tetragonal HfO₂(001) deposited on Y₂GeO₅(110) / r2SCAN+rVV10 with HSE06 band edges / VBO (film − the substrate): -0.658 eV / CBO (film − the substrate): -0.215 eV
Fd-3m ScNi2(100) on R-3m KLaO2(10-14) / r2SCAN+rVV10 with HSE06 band edges (remark: this method failed a lab check: a barrier's change between two metals on one substrate) / n-type barrier height: 1.16 eV / p-type barrier height: 3.97 eV
Pt₃Ge(112) contact to SiC(110) (F-43m) / r2SCAN+rVV10 with HSE06 band edges (remark: this method failed a lab check: a barrier's change between two metals on one substrate) / n-type barrier height: 0.915 eV / p-type barrier height: 1.31 eV
MgI₂(0001) deposited on SnF₃(111) / r2SCAN+rVV10 with HSE06 band edges / VBO (film − the substrate): 0.742 eV / CBO (film − the substrate): 0.909 eV
Ge(111) covered by IrSi / DFT (r2SCAN) / specific interface energy γi: 1.12 J m-2
Fm-3m Na2O(111) on P63/mmc WSe2(0001) / r2SCAN+rVV10 with HSE06 band edges / VBO (film − the substrate): 0.294 eV / CBO (film − the substrate): 2.47 eV
Cr₂AlC(0001)/AgInO₂(11-20) junction, lattice match 2 / r2SCAN+rVV10 / shortest interatomic distance across the interface: 1.95 angstrom / interface dipole Δ: 0.550 eV
AgCd₂GaS₄(010) deposited on Ge(111) / r2SCAN+rVV10 with HSE06 band edges / VBO (film − the substrate): -1.73 eV / CBO (film − the substrate): -0.176 eV